Simulation summary

BaFe2(SeO3)4 in P2/c, at 600 K | r2SCAN+U | median mean free path of heat carriers 3.1 nm | median group velocity of heat-carrying phonons 1.8 km/s | median phonon lifetime (heat-carrying modes) 1.9 ps
In7AlAs8 in F-43m, at 600 K | r2SCAN+rVV10 | median mean free path of heat carriers 130 nm | median group velocity of heat-carrying phonons 2.0 km/s | median phonon lifetime (heat-carrying modes) 65 ps
Cs2RbPaSe4 in P2/m, at 300 kelvin | r2SCAN+rVV10 | median mean free path of heat carriers 3.6 nm | median group velocity of heat-carrying phonons 1.2 km/s | median phonon lifetime (heat-carrying modes) 3.2 ps
PdSe2O5 in C2/c, at 600 kelvin | r2SCAN+rVV10 | median mean free path of heat carriers 11 nm | median group velocity of heat-carrying phonons 2.1 km/s | median phonon lifetime (heat-carrying modes) 5.1 ps
CaAl2O(BO3)2 in R-3c, at 300 kelvin | r²SCAN | median mean free path of heat carriers 8.3 nm | median group velocity of heat-carrying phonons 3.3 km/s | median phonon lifetime (heat-carrying modes) 2.3 ps
SrAlIO6 in P-31c, at 300 kelvin | r²SCAN | median mean free path of heat carriers 32 nm | median group velocity of heat-carrying phonons 3.1 km/s | median phonon lifetime (heat-carrying modes) 11 ps
RuSbO4 in I41md, at 600 kelvin | r²SCAN | median mean free path of heat carriers 45 nm | median group velocity of heat-carrying phonons 3.8 km/s | median phonon lifetime (heat-carrying modes) 10 ps
HgGa4As4S in R3m, at 300 kelvin | r²SCAN | median mean free path of heat carriers 27 nm | median group velocity of heat-carrying phonons 2.1 km/s | median phonon lifetime (heat-carrying modes) 14 ps
LuZnPO in R-3m, at 600 kelvin | r²SCAN | median mean free path of heat carriers 20 nm | median group velocity of heat-carrying phonons 2.4 km/s | median phonon lifetime (heat-carrying modes) 8.2 ps
defect chalcopyrite ZnGa2S4 in I-4, at 600 K | r²SCAN | median mean free path of heat carriers 80 nm | median group velocity of heat-carrying phonons 2.9 km/s | median phonon lifetime (heat-carrying modes) 25 ps
MgMnN2 in R-3m, at 300 kelvin | r²SCAN | median mean free path of heat carriers 49 nm | median group velocity of heat-carrying phonons 5.0 km/s | median phonon lifetime (heat-carrying modes) 9.2 ps
SrGe3S4 in Pm, at 300 kelvin | r²SCAN | median mean free path of heat carriers 8.8 nm | median group velocity of heat-carrying phonons 1.9 km/s | median phonon lifetime (heat-carrying modes) 4.9 ps
Sr2Al(CO3)F5 in P21/c, at 300 K | r²SCAN | median mean free path of heat carriers 21 nm | median group velocity of heat-carrying phonons 2.8 km/s | median phonon lifetime (heat-carrying modes) 6.4 ps
CsErCdTe3 in Cmcm, at 300 kelvin | r2SCAN+rVV10 | median mean free path of heat carriers 16 nm | median group velocity of heat-carrying phonons 1.3 km/s | median phonon lifetime (heat-carrying modes) 12 ps
PrZnSbO in P4/nmm, at 600 K | r²SCAN | median mean free path of heat carriers 4.9 nm | median group velocity of heat-carrying phonons 2.0 km/s | median phonon lifetime (heat-carrying modes) 2.8 ps
PdSeO4 in C2/c, at 300 kelvin | r²SCAN | median mean free path of heat carriers 25 nm | median group velocity of heat-carrying phonons 2.5 km/s | median phonon lifetime (heat-carrying modes) 9.5 ps
CaAuAs in P63/mmc, at 300 K | r²SCAN | median mean free path of heat carriers 16 nm | median group velocity of heat-carrying phonons 1.7 km/s | median phonon lifetime (heat-carrying modes) 9.2 ps
LaI3 in Cmcm, at 600 K | r2SCAN+rVV10 | median mean free path of heat carriers 5.9 nm | median group velocity of heat-carrying phonons 1.3 km/s | median phonon lifetime (heat-carrying modes) 4.4 ps
Ag4HfTe4 in I-42m, at 300 kelvin | r2SCAN+rVV10 | median mean free path of heat carriers 52 nm | median group velocity of heat-carrying phonons 1.3 km/s | median phonon lifetime (heat-carrying modes) 40 ps
ZnAu2O4 in I41/amd, at 300 K | r²SCAN | median mean free path of heat carriers 31 nm | median group velocity of heat-carrying phonons 2.4 km/s | median phonon lifetime (heat-carrying modes) 14 ps
Nd3Si2O8Cl in C2/c, at 600 K | r²SCAN | median mean free path of heat carriers 3.0 nm | median group velocity of heat-carrying phonons 2.4 km/s | median phonon lifetime (heat-carrying modes) 1.4 ps
Ba3Si2P4 in C2/c, at 600 kelvin | r2SCAN+rVV10 | median mean free path of heat carriers 9.6 nm | median group velocity of heat-carrying phonons 2.0 km/s | median phonon lifetime (heat-carrying modes) 4.0 ps
Mn2Pd3O8 in C2/m, at 300 kelvin | r2SCAN+U | median mean free path of heat carriers 89 nm | median group velocity of heat-carrying phonons 3.3 km/s | median phonon lifetime (heat-carrying modes) 23 ps
monoclinic WO3 in P21/c, at 300 kelvin | r²SCAN | median mean free path of heat carriers 15 nm | median group velocity of heat-carrying phonons 2.8 km/s | median phonon lifetime (heat-carrying modes) 4.1 ps
lithiowodginite (LiTa3O8), at 300 kelvin | r²SCAN | median mean free path of heat carriers 22 nm | median group velocity of heat-carrying phonons 2.3 km/s | median phonon lifetime (heat-carrying modes) 8.9 ps
ZnNiSnO4 in Imma, at 600 kelvin | r2SCAN+U | median mean free path of heat carriers 90 nm | median group velocity of heat-carrying phonons 3.4 km/s | median phonon lifetime (heat-carrying modes) 20 ps
perovskite NaSbO3 in Pnma, at 300 K | r²SCAN | median mean free path of heat carriers 28 nm | median group velocity of heat-carrying phonons 3.6 km/s | median phonon lifetime (heat-carrying modes) 7.7 ps
CuOsCl6 in C2/m, at 300 kelvin | r2SCAN+rVV10 | median mean free path of heat carriers 20 nm | median group velocity of heat-carrying phonons 2.3 km/s | median phonon lifetime (heat-carrying modes) 8.5 ps
LaAl(BO3)2 in R-3, at 300 K | r²SCAN | median mean free path of heat carriers 10 nm | median group velocity of heat-carrying phonons 3.3 km/s | median phonon lifetime (heat-carrying modes) 4.0 ps
MgZn2S3 in Imm2, at 300 K | r²SCAN | median mean free path of heat carriers 250 nm | median group velocity of heat-carrying phonons 2.9 km/s | median phonon lifetime (heat-carrying modes) 73 ps
LaNiIO6 in P312, at 300 kelvin | r²SCAN | median mean free path of heat carriers 31 nm | median group velocity of heat-carrying phonons 2.9 km/s | median phonon lifetime (heat-carrying modes) 10 ps
Zr2ON2 in I4/mmm, at 600 kelvin | r²SCAN | median mean free path of heat carriers 44 nm | median group velocity of heat-carrying phonons 4.1 km/s | median phonon lifetime (heat-carrying modes) 9.5 ps